We ran DD-PBE0 on HSE06 geometries on W on Ga's site in zinc-blende GaAs (F-43m) (charge +1, spin 1, about Td symmetry, nucleus: As with 1 W at 2.46 Å and 3 Ga at 2.49 Å, 2.46 Å from the atom with the most spin, mean of 4 alike) (remark: the isotropic part lacks core polarization) and found that its ⁷⁵As isotropic hfcc is -32.3 MHz and its axial hyperfine interaction parameter b for ⁷⁵As (where A∥ = a + 2b) is -4.56 MHz.
We ran hybrid DFT (HSE06) on As on Ge's site next to a vacancy of Ge in rutile GeO2 (P42/mnm) (charge -2, spin 1/2, about C1 symmetry, nucleus: As with 6 O at 1.71 to 1.93 Å, part of the defect, 4.41 Å from the atom with the most spin) (remark: the isotropic part lacks core polarization; in a test radical the isotropic part was over 25% off the all-electron value) and found that its ⁷⁵As isotropic hfcc is -0.47 MHz and its axial hyperfine interaction parameter b for ⁷⁵As (where A∥ = a + 2b) is 0.14 MHz.
We ran r2SCAN on HSE06 geometries on a pair made of an iron-for-gallium substitution and an arsenic-for-nitrogen substitution in alpha-gallium(III) nitride (charge +2, spin 5/2, about Cs symmetry, nucleus: As with 1 Fe at 2.32 Å and 3 Ga at 2.35 to 2.42 Å, part of the defect, 2.32 Å from the atom with the most spin) (remark: a state with opposed spins is lower; not HSE06's ground state; not a gapped ground state in this method; the isotropic part lacks core polarization; in a test radical the isotropic part was over 25% off the all-electron value) and found that its ⁷⁵As isotropic hfcc is 9.32 MHz and its axial hyperfine interaction parameter b for ⁷⁵As (where A∥ = a + 2b) is 31.2 MHz.
We ran DD-PBE0 on HSE06 geometries on a pair made of a vanadium-for-silicon substitution and an arsenic-for-silicon substitution in 4H-silicon carbide (4H polytype, charge +1, spin 1/2, on the hexagonal site of Si and the quasi-cubic site of Si, about Cs symmetry, nucleus: As with 4 C at 1.91 to 1.93 Å, part of the defect, 3.17 Å from the atom with the most spin) (remark: the isotropic part lacks core polarization) and found that its ⁷⁵As isotropic hfcc is 150 MHz and its axial hyperfine interaction parameter b for ⁷⁵As (where A∥ = a + 2b) is 6.94 MHz.